Calculated properties

MgCoMn₃O₈ (space group R3̄m, No. 166) by PBE+U → largest spin moment on one atom 3.200 μB